Ga2AlP2As [Imm2], neutral Ga-site vacancy (V_{Ga}) (next to 4 P), 30-atom supercell by LDA (remark: doubtful) -> M_tot per cell 0.001 Bohr magnetons, maximum local spin moment 0.000 Bohr magnetons
TiRuO4(100) slab [P-42_1m], 7.0 Å slab by PBE -> work function 6.33 eV
Sn3S2Se4 [R3] by PET-OMat-S+D3(BJ) (machine-learned potential) -> B_0 34 GPa
Ru3RhAl4 [Im-3m] by r2SCAN -> unit cell dimension a 5.960 Å
AgCuNiSn [F-43m] by PBE -> DOS within ~0.2 eV of E_F 0.417 states/eV per atom, mean Fermi speed 7.994 10⁵ m/s, modulus of rigidity (Hill average) 25.33 GPa, Hill-averaged Young's modulus 70.83 GPa, elastic stiffness constant C11 124.3 GPa, elastic stiffness constant C12 112.0 GPa
Nb3CN2 [Immm], (010) surface, 8.8 Å film by PBE -> surface energy σ 1.27 J/m²
WSeTe [P6_3mc], sheet, 1 ML by PBE (remark: doubtful) -> electron affinity 3.08 eV
BiScSe2Te [R3m] by PBE+D3(BJ) -> mean atomic volume 27.2 Å3/atom